DFT results

gaseous SiH(OH)2, name: hydridodihydroxosilicon / PBE0-D3(BJ)//ωB97X-D3(BJ) (remark: not checked against measurements) / vertical ionization energy 8.22 eV / adiabatic ionization energy 6.94 eV / vertical electron affinity 0.34 eV / adiabatic electron affinity 1.00 eV / anion vertical detachment energy 1.73 eV
gas-phase dissociative ionization e⁻ + SiH3(iBu) → SiH3⁺ + iBu + 2 e⁻ / B2GP-PLYP-D3(BJ)//ωB97X-D3(BJ) (remark: not checked against measurements) / thermochemical threshold energy at 0 K 11.56 eV
hydroxylated m-HfO2(-111) with terminal and bridging OH coverages of 2.3 and 2.3 nm⁻², surface O atom (bonded to 3 Hf, and to Hf of the adsorbate; 1.5 Å below the adsorbate-free surface's top heavy atom) beside the adsorbed product of the step O-H* + O-Hf(NMe2)3* → (O)2Hf(NMe2)2* + HNMe2 (earlier: Hf(NMe2)4 binds at O-H and loses NMe2 as HNMe2), coverage 0.76 × 10¹⁴ cm⁻² / r²SCAN+rVV10 (remark: the product may have lower forms) / shortest bond length O-Hf 2.15 Å / longest bond length O-Hf 2.24 Å / bond length O-Hf (to the adsorbate) 2.31 Å
non-crystalline Si3N4 with 4.3 surface NH2 and 4.3 surface NH per square nanometer, WOCl4 adsorbed, 1.16 nm² periodic slab, gas held at 10 Pa / transition-state theory on optB88-vdW//r²SCAN+rVV10 (remark: not checked against measurements; includes a surface proton's move; one patch of a glass that a learned potential made; the slab has a lower form) / log10 of the equilibrium fractional coverage by the intact molecule, ignoring reactions (250 °C) 0.0
SiO2 on Si(001) (model 3), Si dangling bond (backed by three Si, a centre of the Pb family) with P in place of the Si near the interface, 0.9 Å into the Si from interface 1 / hybrid DFT (HSE06) (remark: one site in one model; shallow levels aren't counted) / stable charge across the gap of Si 0.00 e
clean NiAl(110) slab, C atom (bonded to 3 H, and to Al and 2 Ni of the surface) of intact adsorbed CH3, coverage 1.08 × 10¹⁴ cm⁻² / PBEsol ΔSCF on r²SCAN+rVV10 geometries (remark: not checked against measurements) / core-level C 1s binding-energy shift (relative to C bonded to 4 H in gaseous CH4, after adding the adsorbate-free surface's work function) -1.85 eV
TiN(001)/a-HfO2/TiN(001) stack, heterointerface 1 / DFT (r2SCAN) (remark: one small model of the interface) / areal density of N-Hf bonds from electrode to oxide 6.9 per nm² / mean length of N-Hf bonds from electrode to oxide 2.42 Å / areal density of Ti-O bonds from electrode to oxide 10.3 per nm² / mean length of Ti-O bonds from electrode to oxide 2.14 Å
GaF3(01-12) (5-fold-coordinated site), reaction Ga* + 3 F* + 2 Hhfac(g) → Ga vacancy + GaF(hfac)2(g) + 2 HF(g) at a top Ga atom (originally bonded to 5 F), 2.01 nm² supercell / RPBE//r²SCAN+rVV10 (remark: r2SCAN+rVV10 missed its lab check on which materials etch) / overall reaction energy per atom removed 1.90 eV
Pt [Fm-3m], free-standing 0.69 nm thick (110) film, 5 atomic layers / RPBE on rescaled PBEsol geometries (remark: not checked against measurements) / excess energy over the bulk crystal (0 K) 0.446 eV/atom / excess energy per nominal surface area (0 K) 1.59 J/m²
the transition state in the aqueous cleavage of the Si-O bond of Si(CH3)3-OSi(OH)3 (a cluster model of a silylated oxide or low-k film) by H2SO4, 3 further explicit waters, etchant at 1 mol/L, its parts already together, direct path with no adduct; at this point: Si-O forms, Si-O breaks and 2 H transfers / ωB97M-V/SMD//B3LYP-D4 / Si-O Wiberg bond order (bond to the leaving group) 0.35 / intrinsic atomic orbital charge on the central Si 1.49 e / intrinsic atomic orbital charge on the leaving O -0.85 e / Si-O Wiberg bond order (forming bond) 0.27
Rh(111) slab with adsorbed atomic I / detailed balance with unit sticking on RPBE//rev-vdW-DF2 (remark: the same calculation in rev-vdW-DF2 missed its lab check on binding energies) / log10 of the desorption rate constant in s⁻¹ (200 °C) -13.5 / log10 of the desorption rate constant in s⁻¹ (300 °C) -8.7 / log10 of the desorption rate constant in s⁻¹ (400 °C) -5.3
clean tungsten (110) surface, reaction Hf(NMe2)4 → C8H23HfN4* + H* (by C-H scission; Hf(NMe2)4 = tetrakis(dimethylamido)hafnium) at a full inhibitor layer of butylphosphonic acid (bound by BuPO3H2 → PC4H10O3* + ½ H2; 5.4 per nm²), less one molecule per cell,, 1.48 nm² periodic slab, gas held at 10 Pa / transition-state theory on rev-vdW-DF2//r²SCAN+rVV10 (remark: not checked against measurements; from a constrained structure, not a true saddle; the reference layer relaxed to a lower form; with estimated vibrations) / log10 of the rate constant of the reaction from the adsorbed state in s⁻¹ (250 °C) -34.2
amorphous SiO2 surface with 4.1 fluorine atoms per square nanometer, etch step (*O)2SiF2 + CF4(g) → (*O)SiF3 + *OCF3 (CF4 breaking the Si-O back bond), attack on the 1.61 Å bond of the Si with pre-reaction bonds to F (1.56, 1.58 Å) and O (1.60, 1.61 Å), in a cell of 1.45 nm² / r²SCAN+rVV10 (remark: this method missed its lab check on barriers; one patch of a glass that a learned potential made; one site of one small amorphous model; the surface is metastable, as it has a lower form) / activation barrier (from the adsorbed state) 3.16 eV / transition-state energy (relative to the separated reactants) 2.83 eV / reverse barrier 2.71 eV / overall barrier (largest rise from any state to a later one) 3.16 eV
perovskite SrTiO3 with 1 Sr replaced by La and 1 Ti by Al in a supercell of 4 formula units, lowest arrangement found, (111) film at +2% biaxial strain, space group P1, pseudocubic axes a ≤ b ≤ c, single domain at 0 K and fixed strain / r²SCAN+rVV10 with PBEsol's Born charges and ε∞ (remark: this method missed its lab check; functionals disagree on how polar it is; for one orientation of the dopants; seems to include a switch that may be irreversible; the cell is polar, so this may be a frozen ferroelectric's response; omits the quantum motion that keeps real SrTiO3 non-polar) / permittivity between fields of ±1 MV/cm (normal to the film) 129 / polarization induced by 1 MV/cm (normal to the film, in the stiffer sense) 8.32 μC/cm² / energy density stored at 1 MV/cm (normal to the film, in the stiffer sense) 4.07 J/cm³
[Co(C2H6O2)(H2O)4]2+ (solvent: water), octahedral, quartet, ligand bound by 2 alcohol OH, protonated at coordinated alcohol O ×2; ligand, in any protonation state: ethylene glycol / ωB97M-V/SMD//B3LYP-D4 with no outer waters / lowest Wiberg bond order from Co to the ligand's alcohol OH 0.15 / highest Wiberg bond order from Co to the ligand's alcohol OH 0.16 / lowest Wiberg bond order from Co to water 0.16 / highest Wiberg bond order from Co to water 0.17
gaseous TeO2(OH), name: hydroxodioxotellurium / r²SCAN-D4//ωB97X-D3(BJ) (remark: not checked against measurements) / vertical ionization energy 10.51 eV / adiabatic ionization energy (the cation is rearranged) 9.37 eV / vertical electron affinity 3.47 eV / adiabatic electron affinity 3.84 eV / anion vertical detachment energy 3.83 eV